Simulation summary

* orthorhombic GeSi₄C (Imm2, orthorhombic): PBEsol density of states within about 0.4 eV of the Fermi energy 0.089 states/eV per atom
* Ti2Mo5 (C2/m): PBEsol minimum interatomic distance 2.672 Å
* trigonal PbSi₂Ge₃ (P3m1, trigonal), substitutional As impurity at the Ge site (next to 1 Pb and 3 Si), biaxially strained by +0.75% in the (0001) plane ({111} in cubic notation), substituted fraction 1/12: r²SCAN density of states within about 0.4 eV of the Fermi energy 0.212 states/eV per atom
* Fe5PtNi4 (Pmmm), (110) surface, 4.2 Å film: MACE-MPA-0 (machine-learned potential) E_surf 1.79 J/m^2
* orthorhombic ordered W₀.₅Mo₀.₅Se₂ (Pmma, orthorhombic), 2D sheet, 1L: PBE0@PBE ionization energy 5.75 eV
* trigonal ordered Na₀.₅Li₂.₅P (P3m1, trigonal): PBEsol lattice constant a 4.301 Å, c 8.029 Å, calculated density 1.544 g/cm³, avg. NN distance rNN 2.528 Å, minimum interatomic distance 2.484 Å
* monoclinic Hf₃S₅Se (Cm, monoclinic): SevenNet-0+D3(BJ) (machine-learned potential) bulk modulus 44 GPa
* monoclinic Hf₄Nb₂C₃N₃ (Pm, monoclinic), neutral vacant N site (site 1 of 3), vs. pure elements, 24 atoms/cell: SevenNet-l3i5 (machine-learned potential) E_form 2.95 eV
* monoclinic ordered InTe₀.₅Se₀.₅ (Cm, monoclinic), 2D sheet, thickness of 2 layers: PBE+D3(BJ) (remark: doubtful) conduction band minimum below the vacuum level 4.31 eV
* monoclinic SrCa₅ (C2/m, monoclinic): r²SCAN density of states within about 0.2 eV of the Fermi energy 1.156 states/eV per atom
* rhombohedral ordered GeS₀.₂Se₀.₄Te₀.₄ (R3m, rhombohedral): PBEsol lattice constant a 3.991 Å, c 50.04 Å, calculated density 5.835 g/cm³, avg. NN distance rNN 2.709 Å, minimum interatomic distance 2.591 Å
* A-type lanthanum oxide(0001) slab, 18.1 Å slab: HSE06@PBE computed Eg^dir 5.804 eV; vs expt.: La2O3 (C-form, Ia-3): optical gap 5.6 eV (film, onset of strong absorption, UV absorption edge)